Computed values

NaYAsBr (R3m) (pressurized to 8 GPa) was studied in PET-OMAD-S (machine-learned potential), where its lowest zone-center optical phonon frequency (negative if imaginary) equals 116.5 cm^-1. In3P2As (Imm2) (+3% uniaxial deformation along [100]) was studied in PBE, where its lattice parameter a equals 4.397 Å, its b-axis length equals 12.80 Å, its length of lattice vector c equals 5.934 Å, its ρ equals 4.785 g cm⁻³, its mean nearest-neighbour distance equals 2.600 Å and its d_min(P–first shell) equals 2.584 Å. SnMgO2 (P4mm) was studied in MACE-MPA-0 (machine-learned potential) (remark: doubtful: it includes the strain energy of another functional's geometry), where its E_form equals -1.9 eV/atom. Within PBE+U, Mg2GeSiO6 (R3) is found to have a volume of 10 Å3/atom.